Computed values

LuSi2 (P6/mmm) | DFT (PBE) (remark: without LO-TO splitting) | ω<sub>max</sub>(Γ) 402 cm⁻¹
hexagonal SiCO<sub>4</sub> (P6<sub>3</sub>mc) | DFT-LDA (remark: doubtful: it includes the strain energy of another functional's geometry) | formation enthalpy -2.0 eV atom⁻¹
SrNbO2S (P4/mmm) | DFT-LDA | volume per atom 16 A^3/atom
rhombohedral K<sub>2</sub>LiOs<sub>2</sub>O<sub>6</sub> (R-3) | DFT (PBE) | magnetic moment 0.1 Bohr magnetons per atom
InAlO3 (Pm-3m) | SevenNet-l3i5 (machine-learned potential) (remark: without LO-TO splitting) | ω<sub>max</sub>(Γ) 813 cm⁻¹
RuCoNiAl6 (Imm2) | PET-OMat-S (machine-learned potential) | Hill shear modulus 39.31 GPa | Hill-averaged Young's modulus 105.9 GPa
1T-hafnium(IV) sulfide (P-3m1), +3% biaxial strain in the (0001) plane | DFT (PBE) | hole eff. mass (directional harmonic avg.) 0.678 mₑ
trigonal Rb<sub>2</sub>PtC<sub>2</sub> (P-3m1), on the lattice of K2PtC2 | optB88-vdW | calculated band-gap energy 1.2 eV
tetragonal Sr<sub>5</sub>In<sub>4</sub>Al (P4/mmm) | SevenNet-l3i5 (machine-learned potential) | C<sub>44</sub> 19.68 GPa
tetragonal TaIrCoAl (P4mm) | DFT (PBEsol) (remark: doubtful) | average v<sub>F</sub> 4.563 10⁵ m/s | c-axis Drude plasma frequency 5.708 eV
indium monoarsenide, +2% uniaxial strain along [001], other dimensions held | r2SCAN meta-GGA | calculated band-gap energy 0.0 eV [experiment: unstrained InAs (F-43m): band gap = 0.35 eV (bulk)]
rhombohedral Ga<sub>5</sub>P<sub>3</sub>As<sub>2</sub> (R3m), -1% uniaxial strain along [0001] | CHGNet 0.3.0 (machine-learned potential) | volume per atom 22 A^3/atom
rhombohedral Hf<sub>4</sub>ZrC<sub>5</sub> (R-3m), -1.5% biaxial strain in the (0001) plane | DFT (PBEsol) | perpendicular strain ε<sub>⊥</sub> along the (0001) normal 0.860 %
orthorhombic KLuHf<sub>2</sub>O<sub>6</sub> (Amm2), at 15 GPa | DFT (PBE) | calculated smallest direct gap 4.658 eV
PbAs2S4 (Pnma), -2.25% uniaxial strain along [001] | HSE06@PBE | calculated band-gap energy 1.3 eV
orthorhombic Hf<sub>2</sub>ZrTiO<sub>8</sub> (Pmm2), at 5 GPa | HSE06 hybrid DFT | calculated band-gap energy 3.8 eV
tetragonal CaLi<sub>2</sub> (I4/mmm) | AM05 | calculated band-gap energy 0.0 eV
zirconium disulphide, freestanding sheet, -1% biaxial strain in its plane | DFT (PBEsol) | nearest-neighbor distance averaged over all atoms 2.542 Å | thickness between the outermost atoms 2.934 Å | shortest center-to-vertex distance in the S coordination polyhedron 2.542 Å | d<sub>max</sub> from S to its first coordination shell 2.542 Å
SnGe5N8 (R-3m) | DFT (PBE) | formation enthalpy 0.1 eV atom⁻¹
tetragonal SiGe (I-4m2), -1.6% biaxial strain in the (001) plane | DFT (PBEsol) | wavenumber of the lowest-lying optical phonon at the Brillouin zone centre (negative if imaginary) 76.65 cm⁻¹
orthorhombic magnesium silicon nitride | DFT (PBEsol) | hole eff. mass (directional harmonic avg.) 1.408 mₑ
InGa (Pm-3m) | r2SCAN meta-GGA | volume per atom 22 A^3/atom
HfNbN2 (P4/mmm) | DFT (PBEsol) | formation enthalpy -1.6 eV atom⁻¹
monoclinic CuAl<sub>2</sub>B<sub>6</sub> (C2/m), -2.4% biaxial strain in the (001) plane | DFT (PBEsol) | d<sub>max</sub> from Al to its first coordination shell 2.483 Å | perpendicular strain ε<sub>⊥</sub> along the (001) normal 2.900 %